Computed values

Formula & Space group & Case & Method & Remark & γ_surf [J/m²] \\
\hline
(100) Sr2HfSnO6 surface & I4/m, No. 87 & d_slab = 11.5 Å & PBEsol & doubtful: it includes the strain energy of another functional's geometry & 1.33 \\
(0001) MoRu3 surface & P63/mmc, No. 194 & d_slab = 10.7 Å & PBE & - & 2.39 \\
(110) HfTi2N3 surface & I4/mmm, No. 139 & d_slab = 4.3 Å & PBEsol & - & 1.61 \\
(001) CoPtSi2 surface & P21, No. 4 & d_slab = 9.6 Å & PBEsol & doubtful: it includes the strain energy of another functional's geometry & 1.57 \\
orthorhombic TiNiSi & Pnma & (100) surface, 9.2 Å film & LDA & doubtful: it includes the strain energy of another functional's geometry & 3.19 \\
(110) ZrSnS4 surface & Imma, No. 74 & d_slab = 7.7 Å & PET-OMAD-S (machine-learned potential) & - & 0.44 \\
(11-20) scandium orthoaluminate surface & R3c, No. 161 & d_slab = 5.1 Å & PBEsol & doubtful: it includes the strain energy of another functional's geometry & 1.69 \\
(100) Fe2Ni3 surface & C2/m, No. 12 & d_slab = 7.1 Å & EAM (force field) & - & 1.74 \\
(110) sodium thallide surface & Pm-3m, No. 221 & d_slab = 13.6 Å & PBE+D3(BJ) & doubtful: it includes the strain energy of another functional's geometry & 0.51 \\
(311) antifluorite dilithium telluride surface & - & d_slab = 11.8 Å & SevenNet-0 (machine-learned potential) & - & 0.53 \\
CoNiSi4 & P4/mmm & (101) surface, 6.2 Å film & LDA & - & 1.60 \\
BaPtSb & P-6m2 & (11-20) surface, 9.2 Å film & PBE & - & 0.67 \\
(001) RuIn3 surface & P42/mnm, No. 136 & d_slab = 3.7 Å & PBE & - & 1.12 \\
MoAl12 & Im-3 & (001) surface, 7.6 Å film & PET-OMAD-S (machine-learned potential) & - & 1.25 \\
(11-20) Hg4ZnTe5 surface & R3m, No. 160 & d_slab = 4.5 Å & LDA & doubtful: it includes the strain energy of another functional's geometry & 0.22 \\
IrO2 & P42/mnm & (100) surface, 9.1 Å film & SevenNet-l3i5 (machine-learned potential) & - & 1.74 \\